MS0 run on Au8Ag (space group I4/mmm), (110) surface, 12.2 Å film finished: WF = 5.14 eV
PBEsol run on Co₂FeNi (space group Pmm2) finished: volume = 10.5 Å3/atom
PBEsol run on ZrMoZn₄ (space group F-43m), neutral Zn vacancy, 24-atom cell finished: mean density of states in a window of roughly ±0.4 eV centred on E_F = 0.704 states/eV per atom
r2SCAN run on Rb2NiBi2 (space group Cmcm) finished: computed E_gap = 0.00 eV